crystal & system & method & remark & result \\
\hline
H on O's site in a stack of monoclinic HfO2(001) between TaN(001) electrodes & 2.3 Å from the electrode's outer plane at interface 1, at a site bonded to 2 Hf + 1 Ta, 7.5×10¹³ per cm² & r²SCAN & one site in one model; the defect moves or rebonds away from this site & number of Bader electrons that the electrode gains from the defect 0.73; length of the H atom's shortest bond, to Ta 1.9 Å; Bader charge of the H atom -0.60 e \\
N on O's site in a stack of amorphous HfO2 and amorphous SiO2 between TiN(001) electrodes with 1.7 more O per nm² & 2.0 Å from the electrode's outer plane at interface 1 (with the amorphous HfO2), at a site bonded to 2 Hf + 1 Ti, 8.6×10¹³ per cm² & GGA-PBEsol & one site in one model & number of Bader electrons that the electrode gains from the defect -0.31; Bader charge of the N atom -1.50 e \\
O vacancy in a TiN(001)/amorphous HfO2/TiN(001) stack & at interface 1, 2.0 Å away from the last atomic plane of the electrode, bonded to 2×Hf and 1×Ti, 8.6×10¹³ cm⁻² & HSE & one site in one model & number of Bader electrons that the electrode gains from the defect 0.61 \\
N on O's site in a stack of amorphous Al2O3 between W(110) electrodes & at interface 1, 1.4 Å away from the last atomic plane of the electrode, bonded to 1×Al and 3×W, 8.8×10¹³ cm⁻² & HSE & one site in one model; unstable Bader basins & number of Bader electrons that the electrode gains from the defect -0.26; Bader charge of the N atom -1.77 e \\
Mg_Hf defect in a Mo(110)/monoclinic HfO2(010)/Mo(110) capacitor (O excess of 5.6 nm⁻²) & within the monoclinic HfO2 layer, d = 3.2 Å from the electrode's outermost plane, interface 1, 7 O neighbours, 9.4×10¹³ cm^-2 & HSE & one site in one model & number of Bader electrons that the electrode gains from the defect -0.74; Bader charge of the Mg atom 1.77 e \\
H on O's site in a stack of amorphous SiO2 between Mo(110) electrodes with 1.8 more O per nm² & 1.1 Å from the electrode's outer plane at interface 1, at a site bonded to 2 Mo + 1 Si, 8.9×10¹³ per cm² & LAK & one site in one model; the defect moves or rebonds away from this site & number of Bader electrons that the electrode gains from the defect -0.12; Bader charge of the H atom -0.52 e \\
H substituting for O in a stack of amorphous HfO2 sandwiched between W(110) electrodes, with 6.2 nm⁻² of excess O & at interface 1, 1.3 Å away from the last atomic plane of the electrode, bonded to 1×Hf and 2×W, 8.8×10¹³ cm⁻² & r²SCAN & one site in one model & number of Bader electrons that the electrode gains from the defect 0.54; length of the H atom's shortest bond, to W 1.89 Å; Bader charge of the H atom -0.55 e \\
N interstitial in a stack of monoclinic ZrO2(010) between two TiN(001) electrodes with 5.5 more O per nm² & 0.7 Å from the outermost electrode layer at interface 1, areal density 9.2×10¹³ cm⁻² & GGA-PBEsol & one site in one model & number of Bader electrons that the electrode gains from the defect -0.88; Bader charge of the N atom -0.92 e \\